Task: estimate the DD-PBE0 result for F on O's site in amorphous Ga-Zn oxide (Ga:Zn = 1:1) (at an O site originally bonded to Ga at 1.86 Å, Ga at 1.87 Å, Zn at 1.93 Å) (remark: a learned potential made the glass; not checked against measurements; one site in one model).
Answer: Fermi level, counted upwards from the conduction band minimum, at which the ion takes two electrons and parts into a neutral O vacancy and a distant ion (charge +1) -0.75 eV

Task: estimate the LAK ΔSCF on r²SCAN geometries result for a Zn atom (neighbours O at 1.91, 1.98 and 2.06 Å; H at 1.65 Å; nearest metal Zn at 2.69 Å; 1.65 Å from the defect) at an O vacancy holding one H (charge +1; as H on metal; the missing O was bonded to 1 In and 3 Zn; nearest metals Zn at 2.0 Å, Zn at 2.1 Å, In at 2.4 Å, Zn at 2.8 Å and Zn at 3.4 Å) in amorphous In-Zn oxide (In:Zn = 1:3) (remark: not checked against measurements; a learned potential made the glass; without the cell's charged background, about 0.2 eV higher per unit of positive charge).
Answer: Zn 2p chemical shift in binding energy, referenced to the average of all Zn sites in the defect-free film 0.49 eV

Task: estimate the r²SCAN with HSE06 band edges result for a rhodium atom occupying a scandium lattice site (Rh(Sc)) in cubic Sc2O3 (Wyckoff 8a site, 6-fold coordinated by O, mean neighbour distance 2.12 Å) (remark: a further charge may be stable).
Answer: lower limit of the stable charge states -4 e

Q: What does r²SCAN + Landauer transport give for H at the Σ9 (114)[1-10] symmetric tilt grain boundary in fcc Rh (interstitial, 3.26 solute atoms per nm²) (remark: this method missed its lab check on pure metals' clean boundaries; may not be converged; the boundary changed form in its last relaxation)?
A: The solute-induced increase in specific grain boundary resistance is 0.031 fΩ m², the area-specific resistance is 0.440 fΩ m², the average reflection probability R is 51.0 % and the conductance per area from the Landauer formula is 1.159 ×10¹⁵ S/m².

Q: What does r²SCAN molecular dynamics give for one impact of a neutral 25 eV H atom on amorphous SiO2 with 4.1 Si-CH3 per nm² (incident along the normal, on a line that passes 0.98 Å from H 1.2 Å above the top and 1.54 Å from H 1.4 Å above the top, slab at 0 K, depths below the host's highest atom, negative above it) (remark: the slab is thin for this impact; one trajectory, not a mean; a learned potential made the glass)?
A: The depth coordinate of the projectile at time 0.1 fs is -3.88 Å, the depth coordinate of the projectile at time 1 fs is -3.25 Å, the depth coordinate of the projectile at time 2 fs is -2.63 Å, the depth coordinate of the projectile at time 2.9 fs is -2.00 Å, the depth coordinate of the projectile at time 3.8 fs is -1.37 Å and the depth coordinate of the projectile at time 4.7 fs is -0.75 Å.

Task: estimate the rev-vdW-DF2//r²SCAN+rVV10 result for the etch reaction FeF3(s) + 2 HCl(g) → FeFCl2(g) + 2 HF(g) of bulk FeF3 (R-3c) (remark: only r2SCAN+rVV10 has a lab check's verdict).
Answer: ΔE_rxn per atom removed (overall reaction) 1.56 eV

Q: What does r²SCAN with HSE06 band edges give for an iron atom occupying an aluminum lattice site (Fe(Al)) in CuAu-ordered GaAlAs2 (ordered alloy, under the most favorable growth conditions for the defect, Δμ_Fe = -0.04 eV and Δμ_Al = -1.07 eV relative to the elemental phases) (remark: not checked against measurements)?
A: The formation energy (charge 0, Fermi level at VBM) is 0.94 eV, the formation energy (charge -1, Fermi level at VBM) is 1.86 eV, the formation energy (charge -2, Fermi level at VBM) is 3.80 eV and the defect formation enthalpy with the Fermi energy at midgap is 0.94 eV.

Task: estimate the RPBE//r²SCAN+rVV10 result for the reaction Ti* + 4 F* + 2 H(Me2amd)(g) → Ti vacancy + TiF2(Me2amd)2(g) + 2 HF(g) (Me2amd = N,N'-dimethylacetamidinate) at a top Ti atom (originally bonded to 4 O and 2 F) on (101) facet of anatase TiO2, fluorinated with 10.3 F per nm² (1.16 nm^2 surface supercell) (remark: r2SCAN+rVV10 missed its lab check on which materials etch).
Answer: ΔE_rxn per atom removed (overall reaction) 2.84 eV

Task: estimate the r²SCAN result for phosphorus hopping between interstitial positions in C-type Y2O3 (path: the lowest for long-range travel, charge -1) (remark: a rival form or path lies close; not checked against measurements).
Answer: activation volume for migration (positive when the barrier increases with pressure) 4.0 Å3, lowest slope of migration energy vs. tensile biaxial strain in the (001) plane among hop orientations -131 meV/%, highest slope of migration energy vs. tensile biaxial strain in the (001) plane among hop orientations 15 meV/%, smallest signed change in migration barrier per unit tensile strain over all orientations, uniaxial stress along [110] -114 meV/% and maximum strain derivative of the migration barrier over orientations, uniaxial stress along [110] (tensile strain positive) 73 meV/%

Task: estimate the optB86b-vdW result for a bilayer of GaSe-type Ga2SeTe (Te-Ga-Ga-Se from the bottom) on GaSe-type Ga2SeTe (Se-Ga-Ga-Te from the bottom) sliding from AbbA BaaB to AbbA CbbC stacking (registry given bottom first, anions in caps) (remark: not checked against measurements).
Answer: lattice constant (fixed at the monolayer value) 3.935 Å

Task: estimate the r²SCAN+rVV10 on rescaled r²SCAN geometries result for an interstitial oxygen atom (O(i)) in NbC (Fm-3m) (O kicks out one C and occupies its site, H2O and H2 partial pressures of 1 bar each, neglecting compound formation) (remark: not checked against measurements; the defect's cell may have distorted, which slightly raises its energy).
Answer: log10 of the oxygen solubility (atoms per host atom) at 100 °C -48.9, log10 of the oxygen solubility (atoms per host atom) at 400 °C -27.3 and log10 of the oxygen solubility (atoms per host atom) at 800 °C -17.1

Q: What does r²SCAN give for an O atom (bonded to 3 Ga at 1.82 to 1.98 Å) (the lower in coupling of 2 such) in amorphous Ga-Zn oxide (Ga:Zn = 5:1) (defect-free, quenched sample 6) (remark: such values missed their lab check; a learned potential made the glass)?
A: The C_Q(¹⁷O) is 5.21 MHz and the η_Q is 0.60.

Q: What does r²SCAN give for a tellurium atom occupying an oxygen lattice site (Te(O)) in alpha-Al2O3 (R-3c) (M_tot = 1 μ_B at q = +3, M_tot = 0 μ_B at q = +2, metastable state at q = +2) (remark: one charge is never the lowest (negative U); from an extrapolated curve; such barriers missed their lab check, and real ones can be far lower)?
A: The ΔE_b for electron capture, q = +3 (classical, from potential energy curves along the configuration coordinate) is 1.61 eV.

Task: estimate the RPBE ΔSCF on r²SCAN+rVV10 geometries result for a surface Co atom (bonded to 7 Si, and to Ni of the adsorbate; 0.5 Å below the adsorbate-free surface's top heavy atom) beside intact adsorbed NiCp2 on clean Si-Co-Si trilayer-terminated CoSi2(111) (θ = 0.91 nm⁻²) (remark: its lab check passed, but had no case like this; partly dissociated, with a bond stretched by over 18%; its calibration, in a metal, may not carry over).
Answer: E_B(Co 2p3/2) (E_F = 0, calibrated to one experimental line) 778.33 eV

Task: estimate the transition-state theory with Eckart tunneling on PW6B95-D3(BJ)//ωB97X-D3(BJ) result for the abstraction reaction Cu(dmap)2(g) + H(g) → Cu(CH3N(CH3)CH2C(CH3)O)(dmap)(g) + H2(g) (dmap: 1-dimethylamino-2-propoxide) (remark: not checked against measurements; spin-contaminated).
Answer: log10 of the high-pressure-limit rate constant (cm³ molecule⁻¹ s⁻¹) at 100 °C -10.5, log10 of the high-pressure-limit rate constant (cm³ molecule⁻¹ s⁻¹) at 200 °C -10.5, log10 of the high-pressure-limit rate constant (cm³ molecule⁻¹ s⁻¹) at 300 °C -10.5 and log10 of the high-pressure-limit rate constant (cm³ molecule⁻¹ s⁻¹) at 400 °C -10.5

Q: What does HSE06 on r²SCAN+rVV10 geometries give for 2H-MoTe2 (P63/mmc) with Re on 12.5% of the Mo sites (1.6×10²¹ cm⁻³) (bulk layered crystal, periodic array of neutral dopants, at the undoped r2SCAN+rVV10 lattice, site symmetry mm2, no spin-orbit coupling) (remark: not checked against measurements; another form is close in energy, and other methods may prefer it)?
A: The change in VBM energy due to doping, with the host atom cores as reference is -0.078 eV, the spectral weight retained by the valence band edge is 94 %, the fraction of the valence band edge state on rhenium is 6.8 % and the minority-spin VBM minus majority-spin VBM is 0.100 eV.

Q: What does LAK on r²SCAN geometries give for La-substituted cubic SrTiO3 (Pm-3m) ([La] = 2.1×10²¹ cm⁻³, 12.5% of Sr sites) (periodic neutral impurities, r2SCAN lattice of the undoped host, spin-orbit coupling neglected) (remark: not checked against measurements; forms that distort the whole host were lower)?
A: The mean energy of the La f level in the conduction band (above the valence band edge) is 5.21 eV, the bottom of the La f level in the conduction band (above the valence band edge) is 4.89 eV, the top of the La f level in the conduction band (above the valence band edge) is 5.34 eV, the filling of the La f level in the conduction band is 0.0 % and the share on La of the La f level in the conduction band is 82 %.

Task: estimate the r²SCAN + T-matrix and Boltzmann transport result for P on O's site in rutile SnO2 (P42/mnm) (charge +3, P relaxed off the site, like an interstitial beside a vacancy, no free-carrier scattering, 1e20 defects/cm³, averaged over directions) (remark: this method missed its lab check on dopants that give free carriers; the defect's scattering is probably a little low).
Answer: 300 K lattice thermal conductivity with phonon MFPs boundary-limited to 20 nm 7.69 W/m-K, 300 K lattice thermal conductivity with phonon MFPs boundary-limited to 100 nm 11.2 W/m-K and 300 K lattice thermal conductivity with phonon MFPs boundary-limited to 1000 nm 15.2 W/m-K

Q: What does transition-state theory with Eckart tunneling on CCSD(T)//ωB97X-D3(BJ) give for the gas-phase conversion of Sn(CH3O)(CH3)3 to Sn(CH3O)2(CH3)2 via protonolysis by CH3OH with release of CH4 (remark: the same calculation in ωB97M-V missed its lab check on rates; its basis overbinds saddles with such heavy atoms, so the barrier is probably too low)?
A: The log10 of the high-pressure-limit rate constant (cm³ molecule⁻¹ s⁻¹) at 100 °C is -30.3, the log10 of the high-pressure-limit rate constant (cm³ molecule⁻¹ s⁻¹) at 200 °C is -27.1, the log10 of the high-pressure-limit rate constant (cm³ molecule⁻¹ s⁻¹) at 300 °C is -24.9 and the log10 of the high-pressure-limit rate constant (cm³ molecule⁻¹ s⁻¹) at 400 °C is -23.3.

Task: estimate the r²SCAN result for an In atom (bonded to 6 O at 2.16 to 2.32 Å) in amorphous In-Zn oxide (In:Zn = 5:1) (defect-free, quenched sample 5) (remark: such values missed their lab check, which had only other elements; a learned potential made the glass; the sign means little, as η is near 1).
Answer: ¹¹⁵In quadrupolar coupling constant C_Q -124 MHz and η_Q 0.96

Q: What does HSE06 ΔSCF on r²SCAN+rVV10 geometries give for a Cl atom (bonded to Hf, and to Zn of the surface; one of 4 alike) of intact adsorbed HfCl4 on pristine wurtzite ZnO(10-10) (θ = 0.75 nm⁻²) (remark: its lab check passed, but had no case like this)?
A: The Cl 2p3/2 core ionization energy (relative to the vacuum level of the surface with no adsorbate, calibrated using one experimental peak) is 204.37 eV.

Q: What does ωB97X-D3(BJ) give for the transition state of the gas-phase ligand exchange Co(acac)2 + AlH(CH3)2 → CoH(acac) + Al(acac)(CH3)2 (quartet path, step 1 of 2; acac: acetylacetonate)?
A: The Al-O internuclear distance for the bond formed in going from reactants to products is 1.94 Å and the MBO(Al–O) for the bond formed during the reaction is 0.39.

Task: estimate the ωB97M-V/C-PCM//B3LYP-D4 with no outer waters and a literature proton hydration energy result for [Cr(C2H3O2)(H2O)5]2+ = [Cr(C2H3O2)(OH)(H2O)4]+ + H+ (aqueous) (ligand, in any protonation state: acetate) (remark: the same calculation in ωB97M-V/SMD missed its lab check).
Answer: negative base-10 logarithm of the acid dissociation constant at 25 °C -6.6

Q: What does r²SCAN+rVV10 give for the 180° domain wall on (010) in polar orthorhombic (Pca21) Hf0.857Y0.071Nb0.071O2 (with the tetragonal pattern reversed and the polar layers in register, which is locally Pbca, one random arrangement of 168 sites) (remark: not checked against measurements)?
A: The domain wall energy per unit area is -44 mJ/m² and the average one-step migration barrier of a flat domain wall, O moving across the cation plane is 270 mJ/m².